Calculated properties

| Compound | Space group | Case | Theory | Theoretical band gap [eV] |
|---|---|---|---|---|
| trigonal Ge2Y2Te5 | No. 164 | under biaxial strain of +1.5% in the (0001) plane, other dimensions fixed | HSE06@PBE | 1.34 |